Si(100)-p(2×2) (clean, buckled dimers), Ti atom (in C6H18N3Ti; bonded to 3 N, and to Si of the surface) of the adsorbed product of the step Ti(NMe2)4 → Ti(NMe2)3* + NMe2*, coverage 0.85 per nm²
functional: r2SCAN on r2SCAN+rVV10 geometries
remark: the product may have lower forms
Ti Bader charge (ground state): 1.78 e

O vacancy with added 2 F near the interface of SiO2 on Si0.75Ge0.25(001) strained to Si, 0.4 Å into the amorphous SiO2 from interface 1
functional: hybrid DFT (HSE06)
remark: one site in one model; shallow levels aren't counted
stable charge state q for E<sub>F</sub> anywhere in the Si<sub>0.75</sub>Ge<sub>0.25</sub> band gap: 0.00 e

Co [Fm-3m], solute In on the (111) surface, unreconstructed, with the B step (close-packed, with a triangular microfacet), on the vicinal (332) surface with terraces 11.3 Å wide, one In per 7.3 Å of step, with In as an adatom on the terrace, in an hcp hollow
functional: DFT-PBEsol
height relative to the unrelaxed terrace: 2.19 angstrom
shortest indium-cobalt distance: 2.65 angstrom

tungsten diselenide [P6<sub>3</sub>/mmc, hexagonal], 2H polytype, in shear on (0001) along [1-100], other stresses relaxed
functional: r2SCAN+rVV10
interatomic distance of the most elongated W-Se neighbor pair at 0% applied shear strain: 2.531 angstrom
interatomic distance of the most elongated W-Se neighbor pair at 1.4% applied shear strain: 2.532 angstrom
interatomic distance of the most elongated W-Se neighbor pair at 2.4% applied shear strain: 2.533 angstrom
interatomic distance of the most elongated W-Se neighbor pair at 3% applied shear strain: 2.533 angstrom
interatomic distance of the most elongated W-Se neighbor pair at 3.5% applied shear strain: 2.533 angstrom
interatomic distance of the most elongated W-Se neighbor pair at 4.4% applied shear strain: 2.533 angstrom

saddle point for the gas-phase ReF<sub>6</sub> + Zn(C<sub>2</sub>H<sub>5</sub>)<sub>2</sub> → Re(C<sub>2</sub>H<sub>5</sub>)F<sub>5</sub> + Zn(C<sub>2</sub>H<sub>5</sub>)F ligand-exchange reaction, doublet path
functional: ωB97X-D3(BJ)
absolute value of the imaginary frequency: 117 cm^-1
Hirshfeld charge of the first reactant fragment: -0.05 e
α minus β electron population on the first reactant's atoms: 1.00

Ta<sub>2</sub>AlC [P6<sub>3</sub>/mmc, hexagonal], Pd diffusion via vacancies, on Al's site, paired with a vacancy of Al
functional: RPBE on r2SCAN geometries
remark: not checked against measurements
solute–vacancy binding enthalpy at 0 K (positive when the pair is bound): -0.15 eV

rhodium silicide [Pnma, orthorhombic], interstitial Fe (Fe<sub>i</sub>)
functional: DFT (r2SCAN)
net Bader charge of iron: -0.45 e
Fe site moment, m(Fe): 2.00 μB
relaxation volume: 14.5 Å3
shortest iron-silicon distance: 2.14 angstrom
shortest iron-rhodium distance: 2.45 angstrom

amorphous phase of In-Ga-Zn-O with 10:1:1 cation stoichiometry, O atom (bonded to 2 In, 1 Ga and 1 Zn; 3.33 Å from the defect) at an O vacancy holding two H (charge +2; as one H on metal and a hydroxyl; the missing O was bonded to 3 In and 1 Ga; nearest metals Ga at 1.8 Å, In at 2.2 Å, In at 2.5 Å, In at 2.8 Å and In at 3.6 Å)
functional: LAK on r2SCAN geometries
remark: such values missed their lab check; a learned potential made the glass; includes a lasting rearrangement of the glass
oxygen-17 quadrupolar coupling C_Q: 1.74 MHz

bare Mo(110), Co atom (bonded to H and 4 C, and to 3 Mo of the surface) of intact adsorbed dicobalt hexacarbonyl tert-butylacetylene, coverage 0.65 per nm²
functional: PBEsol ΔSCF on r2SCAN+rVV10 geometries
remark: not checked against measurements; partly dissociated, with a bond stretched by over 18%; less sure for a transition metal in a compound
core-level Co 2p3/2 binding-energy shift (relative to Co bonded to 5 C and Co in gaseous CCTBA, after adding the adsorbate-free surface's work function): -2.78 eV

aqueous cleavage of the Si-H bond of Si(CH3)3-H (a cluster model of hydrogen-rich SiC or SiCO) by F⁻, 3 further explicit waters, etchant at 1 mol/L, associative path
functional: LC-ωPBE-D3(BJ)/SMD//B3LYP-D4
remark: this method missed its lab check
activation free energy at 25 °C (largest rise from the reactants or any earlier minimum): 115.6 kJ mol⁻¹
log₁₀(k<sub>TST</sub>/s⁻¹) per bond (25 °C, [etchant] = 1 M): -7.5

ZrO<sub>2</sub>:(Si,Ti) in the polar Pca2₁ phase, on 3.12% and 3.12% of cation sites respectively, stress-free, one quasi-random Zr30SiTiO64 cell, uniform polarization reversal through the tetragonal structure
functional: r2SCAN+rVV10
remark: the polar phase is strongly distorted
mean anion displacement relative to the cations: 0.432 angstrom
average effective charge carried by an anion during switching: -1.96 e

gallium(III) nitride, Mn–F complex (Mn<sub>Ga</sub>–F<sub>i</sub>), charge +1, spin 1, about Cs symmetry, nucleus: F with 1 Mn at 1.85 Å and 2 Ga at 2.03 Å, part of the defect, 1.85 Å from the atom with the most spin
functional: hybrid DFT (HSE06)
remark: may be spin-contaminated; in a test radical the isotropic part was over 25% off the all-electron value
¹⁹F hyperfine A-tensor eigenvalue with the smallest absolute value: 3.64 MHz
¹⁹F hyperfine A-tensor eigenvalue with the second-largest absolute value: 27.1 MHz
principal fluorine-19 hyperfine coupling of greatest magnitude: 30.2 MHz
core contribution to the ¹⁹F Fermi-contact hyperfine coupling: 16.5 MHz